First-principles data

Mg<sub>2</sub>BeS<sub>3</sub> (space group Cc), +4.5% shear strain between [010] and [001] by HSE06+BSE -> index of refraction at 589 nm (excitons included) 2.364
Sr2ScTaO6 (space group P4/mmm) by HSE06+BSE -> index of refraction at 589 nm (excitons included) 2.226
CuAu-ordered AlGaN<sub>2</sub>, 1 + 1 superlattice by G0W0+BSE -> index of refraction at 589 nm (excitons included) 2.244
orthorhombic MgSiN2 (space group Pna21) by HSE06+BSE -> index of refraction at 589 nm (excitons included) 2.142